First-principles data

Bi_2 cluster on a 1T-PtSe2 monolayer, putative global minimum, unreacted with the surface; r²SCAN+rVV10 (remark: this method missed its lab check); energy gain per atom on clustering of isolated adatoms (positive if clustering is favorable) 0.83 eV; adatom detachment energy (one atom, final state an isolated adatom) 1.65 eV; per-atom atomization energy of the supported cluster, to free atoms and the bare surface 1.45 eV
wurtzite aluminium nitride (P63mc), Mo substitutional on Al, M_tot = 1 μ_B at q = +2, M_tot = 2 μ_B at q = +1; HISS (remark: such values missed their lab check); 0 K emission peak width (FWHM) for capture of a CBM electron by the +2 charge state 0.61 eV; emission bandwidth at 0 K for hole capture by a center of charge +1 0.58 eV
C_O + F near the interface of amorphous HfO2 on amorphous InGaZnO4, 0.9 Å into the a-InGaZnO4 from interface 1; HSE06 hybrid DFT (remark: one site in one model; one charge is only metastable; the glass itself may hold the carrier; includes a wider rearrangement of the stack; an unsure charge correction; this method missed its lab check); (+5/+3) charge transition level above the VBM of amorphous InGaZnO4 3.19 eV; (+3/+1) charge transition level above the VBM of amorphous InGaZnO4 3.54 eV
PCH3* → CH3* + P* step on the (101) face of Al/Cu-terminated θ-CuAl2; RPBE//rev-vdW-DF2 (remark: not checked against measurements); reaction energy at infinite separation of the adsorbed species -0.04 eV
Si(110) covered with hydrogen except at the reacting site, band of the antisymmetric C-H stretch of CH3 bonded to Ga (4 modes per cell) at the reacting site after the step Ga(CH3)3(g) → Ga(CH3)2* + CH3* (at two bonded surface atoms (bare Si and bare Si)), 1.3 nm² surface cell; r²SCAN+rVV10 (remark: the product may have lower forms); ⟨d⟩ of the stretching bonds 1.093 Å; k_∥ (Cartesian, interatomic, along the bond) 30.4 eV/Å²
amorphous ternary oxide containing indium and zinc in a mole ratio of 1 to 5, O atom (bonded to 1 In and 3 Zn; 3.01 Å from the defect) at an O vacancy holding two H (charge +2; as one H on metal and a hydroxyl; the missing O was bonded to 4 Zn; nearest metals Zn at 1.9 Å, Zn at 2.0 Å, Zn at 2.2 Å, Zn at 2.4 Å and Zn at 2.7 Å); r2SCAN meta-GGA (remark: such values missed their lab check; a learned potential made the glass); nuclear quadrupole coupling constant C_Q of ¹⁷O 1.06 MHz; EFG asymmetry parameter η 0.40
amorphous phase of In-Ga-Zn-O with 1:4:1 cation stoichiometry, O atom (bonded to 1 In and 2 Ga; 3.30 Å from the defect) at interstitial H (charge -1; as H on metal; nearest metals Zn at 1.7 Å, Zn at 1.7 Å, Ga at 2.6 Å, Ga at 3.1 Å and In at 3.3 Å); HSE06 on r²SCAN geometries (remark: such values missed their lab check; a learned potential made the glass; usually not the lowest form at this charge); nuclear quadrupole coupling constant C_Q of ¹⁷O 6.09 MHz
amorphous phase of In-Ga-Zn-O with 2:3:1 cation stoichiometry, Ga atom (bonded to 5 O and 1 H; to 6 O without the defect; 2.16 Å from the defect) at an O vacancy holding one H (charge +1; as H on metal; the missing O was bonded to 2 In and 2 Ga; nearest metals Ga at 1.9 Å, Ga at 2.2 Å, In at 2.4 Å, In at 2.4 Å and Zn at 3.5 Å); HSE06 on r²SCAN geometries (remark: such values missed their lab check; a learned potential made the glass); NQCC C_Q for Ga-71 17.1 MHz
aqueous Ge–Ge hydrolysis of the germanium model cluster GeH2(GeH3)–GeH3, pure water, 4 explicit water molecules added, direct reaction, no adduct formed; B3LYP-D4/C-PCM (remark: this method missed its lab check; ωB97M-V's barriers for Ge and SiGe are far above those from measured etch rates); Gibbs free energy increase at 25 °C between the two points that define the ωB97M-V barrier 179.8 kJ mol⁻¹
A-lanthanum sesquioxide, F substitutional on O neighboring an Y substitutional on La, lowest formation energy configuration for each q; DD-r²SCAN (remark: not checked against measurements); (+/-) thermodynamic transition level above the valence band edge 5.48 eV; pressure coefficient of the (+1/-1) transition level relative to the valence band maximum 31 meV/GPa; pressure coefficient of the (+1/-1) transition level relative to the conduction band, as depth below the CBM -28 meV/GPa
zircon-type hafnium(IV) silicate, vanadium substitutional on Hf, M_tot = 1 μ_B at q = 0, M_tot = 2 μ_B at q = -1; DD-r²SCAN (remark: the carrier changes its orbital on the way; such barriers missed their lab check, and real ones can be far lower); non-radiative hole-capture barrier by Marcus theory, starting from charge state -1 0.46 eV
alpha-quartz germanium(IV) oxide, Al substitutional on Ge neighboring a F substitutional on O, charge -1, spin 1/2, about C1 symmetry, nucleus: O with 2 Ge at 1.73 to 1.79 Å, 1.79 Å from the atom with the most spin, the higher in isotropic coupling's size of 2 such; HSE06 hybrid DFT (remark: this charge is never the stable one); a_iso(¹⁷O) -100 MHz; anisotropic part b of the ¹⁷O hyperfine interaction (A∥ = a_iso + 2b) -22.5 MHz; e²qQ/h for ¹⁷O -6.62 MHz; EFG asymmetry parameter η 0.80; ∫(ρ↑ − ρ↓) dV over the atom's Voronoi cell 0.136 electrons; integrated s spin density inside the atomic PAW sphere 0.012 electrons
monoclinic zirconium(IV) oxide, C substitutional on O neighboring a Sr substitutional on Zr, charge -2, on the O site with 4 Zr at 2.15 to 2.27 Å, atom: Sr with 6 O at 2.30 to 2.50 Å and 1 C at 2.54 Å, part of the defect; r²SCAN ΔSCF (remark: such values missed their lab check, which had only other elements); Sr 3d core-level binding energy shift relative to substitutional Sr on the Zr site in charge state -2 0.27 eV; initial-state contribution to the Sr 3d core-level shift relative to substitutional Sr on the Zr site in charge state -2 0.37 eV; final-state component of the Sr 3d CLS (vs. Sr_Zr with q = -2) -0.10 eV
second transition state in the aqueous cleavage of the Si-O bond of Si(OH)3-OAs(OH)2 (a cluster model of arsenic-doped oxide) by H2PO4⁻, 3 further explicit waters, etchant at 1 mol/L, associative path; at this point: Si-O breaks and H transfer; B3LYP-D4/C-PCM; Si–O distance to the leaving group 1.992 Å; magnitude of the unstable-mode frequency 759 cm^-1
V_O defect in amorphous In-Ga-Zn oxide, In/Ga/Zn = 10/1/1, independent structural model 1 with 177 atoms; HSE06 + transition-state theory with r²SCAN prefactors (remark: a learned potential made the glass; not checked against measurements; a lower path may be missing); Arrhenius E_a of defect diffusivity D, charge +2, 100–400 °C 1.78 eV; log10 D_0 (cm²/s), q = +2, 100–400 °C -0.1
amorphous Ga-Zn oxide (Ga:Zn = 1:2), Zn atom (bonded to 4 O; 2.44 Å from the defect) at interstitial H (charge -1; as H on metal; nearest metals Zn at 1.6 Å, Zn at 2.0 Å, Zn at 2.4 Å, Ga at 2.5 Å and Ga at 2.9 Å); r2SCAN meta-GGA (remark: such values missed their lab check; a learned potential made the glass; usually not the lowest form at this charge; includes a lasting rearrangement of the glass); ⁶⁷Zn C_Q 19.6 MHz; EFG asymmetry parameter η 0.42
a-HfO2/a-InGaZn4O7 stack, O atom (bonded to 3 Zn at 1.98 to 2.08 Å and 1 In at 2.15 Å; 2.9 Å from the defect's centre; 5.7 Å into the amorphous InGaZn4O7 from the interface) at an O vacancy (charge 0; 5.5 Å into the amorphous InGaZn4O7 from the interface) in a stack; HSE06 ΔSCF (remark: atoms' shifts narrowly missed their lab check; one small model of the interface); O 1s chemical shift relative to the same atom in the absence of the defect -0.07 eV
O diffusion along the Σ5 (310)[001] symmetric tilt grain boundary in bcc Ta; RPBE (remark: the same calculation in r2SCAN missed its lab check); E_m(O_i) along [001] 1.01 eV; E_m(O_i) along [1-30] 1.01 eV
monoclinic BiSbTe3 (P2/m), Pt substitutional on Bi, alloy with ordered site occupancies; DD-RSH-CAM (remark: an unsure finite-size correction; a charge may not be stable; this method missed its lab check on levels); E_ZPL (electron capture, initial charge 0) 0.25 eV; relaxation energy for electron capture in charge state 0 0.23 eV; configuration-coordinate crossing-point barrier for electron capture by the 0 charge state 0.00 eV
CH3OH(a) → CH3O(a) + H(a) on the Mo(321) surface with a preadsorbed fluorine density of 10.8 atoms/nm², supercell area of 1.11 nm²; harmonic transition-state theory on rev-vdW-DF2 (remark: this method missed its lab check on clean surfaces' barriers; any barrier to entering the layer is left out); log10 of the reactive sticking probability at 300 °C, assuming no blocking by the layer -2.2
gaseous SeI2, name: selenium diiodide; G0W0@ωB97X-D3(BJ)//ωB97X-D3(BJ); binding energy of the occupied level numbered 1 from the HOMO, degenerate sets counted once 8.6 eV; binding energy of the occupied level numbered 2 from the HOMO, degenerate sets counted once 9.8 eV; binding energy of the occupied level numbered 3 from the HOMO, degenerate sets counted once 10.3 eV; binding energy of the occupied level numbered 4 from the HOMO, degenerate sets counted once 11.7 eV; binding energy of the occupied level numbered 5 from the HOMO, degenerate sets counted once 12.4 eV; binding energy of the occupied level numbered 6 from the HOMO, degenerate sets counted once 13.1 eV
polar orthorhombic hafnium(IV) oxide (Pca21), Sc substitutional on Hf neighboring a Ta substitutional on Hf, charge -1, spin 1/2, about C1 symmetry, nucleus: Sc with 7 O at 2.12 to 2.34 Å, part of the defect, 3.67 Å from the atom with the most spin; r²SCAN on HSE06 geometries (remark: transition-metal guests' couplings missed their lab check; the electron may be partly the host's own); a_iso(⁴⁵Sc) 0.29 MHz; anisotropic hyperfine constant b of ⁴⁵Sc (A∥ = a + 2b) 0.42 MHz
α-cristobalite SiO2(101) surface with a single-silanol density of 4.9 nm⁻², reaction O-SiMe3* + O3 → O-SiMe2(CH2-OOOH)* (oxidant's insertion; following O-H* + SiMe3(NMe2) → O-SiMe3* + HNMe2; the grafted Si is bonded to one O of the surface), 1.63 nm² supercell; rev-vdW-DF2//r²SCAN+rVV10 (remark: not checked against measurements; a spin crossing wasn't calculated; one determinant describes ozone poorly); activation barrier, largest rise from a minimum to a saddle 0.82 eV; activation energy of the reverse step, largest rise from a minimum to a saddle 2.32 eV
initially bare rutile SnO2(110), after replacing 0.8 O per nm² by S, reaction O(surface) + 1/2 S2(g) → S(surface) + 1/2 O2(g), 1.29 nm² supercell; HSE06//r²SCAN+rVV10 (remark: not checked against measurements; sensitive to the slab's thickness); mean reaction energy between zero coverage and this coverage 0.92 eV
BN (F-43m), N on B's site, charge +1, spin 1/2, about C3v symmetry, nucleus: N with 4 B at 1.55 to 1.57 Å, 2.4 Å from the atom with the most spin, mean of 3 alike; HSE06 hybrid DFT; smallest-magnitude principal value of the ¹⁴N hyperfine tensor 4.73 MHz; principal component of A(¹⁴N) with the second-largest magnitude 4.76 MHz; principal ¹⁴N hyperfine coupling constant of largest magnitude 9.02 MHz; part of the ¹⁴N hyperfine constant a_iso due to core-electron spin polarization -1.13 MHz
3C-SiC (F-43m), Mo on Si's site, 3C polytype, charge +1, spin 1/2, about D2d symmetry, nucleus: C with 3 Si at 1.89 to 1.91 Å and 1 Mo at 1.98 Å, 1.98 Å from the atom with the most spin, mean of 4 alike; DD-PBE0 on HSE06 geometries; ¹³C isotropic hyperfine parameter a_iso -13.5 MHz; dipolar ¹³C hyperfine coupling constant T (A∥ = a_iso + 2T) 1.82 MHz; ∫(ρ↑ − ρ↓) dV over the atom's Voronoi cell 0.017 electrons
hydroxylated α-Al2O3(0001) with 15.3 bridging OH/nm², reaction O-AlMe(OiPr)* + H2O2 → O-Al(OMe)(OiPr)* + H2O (oxidant's insertion; following O-H* + AlMe2(OiPr) → O-AlMe(OiPr)* + CH4; the grafted Al is bonded to one O and one OH of the surface), 1.37 nm² supercell; transition-state theory on rev-vdW-DF2//r²SCAN+rVV10 (remark: not checked against measurements); log10 r (r in s⁻¹ per free site), from the gas phase at 1 Torr and 400 °C 4.6; base-10 logarithm of the rate constant (s⁻¹) at 100 °C, with the adsorbed state as the initial state 6.8; base-10 logarithm of the rate constant (s⁻¹) at 200 °C, with the adsorbed state as the initial state 8.0; base-10 logarithm of the rate constant (s⁻¹) at 300 °C, with the adsorbed state as the initial state 8.8; base-10 logarithm of the rate constant (s⁻¹) at 400 °C, with the adsorbed state as the initial state 9.4
Al(CH3)3Cl* dissociating to Al(CH3)3* + Cl* on Al/Cu-terminated η2-CuAl(001) (b < c < a); rev-vdW-DF2 (remark: this method missed its lab check; the saddle has no imaginary mode on a rigid slab; an earlier saddle may be higher); activation barrier relative to the adsorbed reactant 0.10 eV
interstitial nitrogen just below the Ni/Si-terminated (010) surface of NiSi, lattice parameters ordered b < a < c, 1.7 atoms nm⁻² N, minimum-energy site 2.15–4.3 Å into the slab; rev-vdW-DF2 (remark: run without spin, though it may be magnetic); vertical offset of N above the highest atoms of the clean substrate -3.09 Å; distance between N and the closest Si atom 1.74 Å; distance between N and the closest Ni atom 1.94 Å; net Bader charge of N -1.82 e
substitutional Zn on the Ta site in amorphous Ta39Al14N47, avg. over sites; RPBE on r²SCAN geometries (remark: not checked against measurements; a learned potential made the glass; only 2 sites gave a value; sites were chosen for an easy hop of the host's atom); E_bind to an adjacent Ta vacancy (> 0 for attraction) -0.03 eV; migration energy for exchange with a neighbouring Ta vacancy 0.26 eV; Q − Q_self for the vacancy hop, with Ta as the self-diffusing atom (barrier difference less binding) -1.67 eV
amorphous Ta36Si54C10, melt-quenched, atoms at rest; LDA + Kubo-Greenwood on PBEsol geometries (remark: the same calculation in r2SCAN missed its lab check on glasses; glasses richer in Si come out far too low; some light atoms bonded to each other; a learned potential made the glass); residual electrical resistivity 171 μΩ-cm
amorphous Si2N2O, reaction Si-N + CH3OH → Si-OCH3 + H-N of one molecule with one Si-N bond, at one 1.69 Å bond picked as typical, with the attacked Si bonded to 1 O and 3 N, and the leaving N to 3 Si at angles of 90° and 156° to the bond; rev-vdW-DF2 on r²SCAN+rVV10 geometries (remark: not checked against measurements; a learned potential made the glass; other bonds change too); insertion energy of the intact molecule from the gas phase to a site beside the bond in the empty glass 1.74 eV